DFT results

Crystal	Space group	System	Functional	Result	lab value
OsIr₂(310) slab	#63	-	r²SCAN+rVV10	electron work function 5.5 eV	-
ZrGa2Al	P4/mmm	interstitial H	r²SCAN	binding energy of an extra hydrogen atom to the host lattice -0.90 eV; relaxation volume of one H interstitial 3.6 Å3; net cell magnetic moment change ΔM for one added H atom 0.00 μB	-
Cu₆Sn₂SiS₉	#5	-	HSE06	calculated minimum vertical gap between the valence and conduction bands 0.98 eV; calculated band gap including spin-orbit coupling 0.98 eV	-
SiBCP	Pmn21	-	r²SCAN+rVV10	shear modulus G 181 GPa; Young's modulus of elasticity 415 GPa	-
Li₃LaPt₂In₂	#166	-	r²SCAN	area-weighted mean surface energy from the Wulff construction 0.77 J m⁻²; area fraction of the dominant facet family in the Wulff shape 29 %; flatness of the minimum-surface-energy crystal shape 1.43; elongation of the equilibrium crystal habit 1; ECS sphericity 0.94; nanoparticle formation energy (size 5 nm) -0.580 eV per atom	-
hexagonal La₂O₃	-	-	r²SCAN	high-frequency dielectric constant ε∞ (r2SCAN) 4.45	electronic permittivity = 4 (from refractive index squared)
Au₂Nb₄N₃	#166	-	revTPSS	volume per atom 13 Å^3/atom	-
LaB2C2	P4/mbm	(102) surface	r²SCAN	surface formation energy 1.7 J m⁻²	-
PdAl₂	#229	-	r²SCAN	heat of formation -0.5 eV per atom	-
Yb₄ZrN₄(100) slab	#10	-	r²SCAN	surface formation energy 1.7 J m⁻²	-
AuAsS2	R-3	-	r²SCAN+rVV10	total magnetic moment per atom 0.0 Bohr magnetons per atom	-
KNaTl₂Te₄	#124	-	r²SCAN+rVV10	heat of formation -0.6 eV per atom	-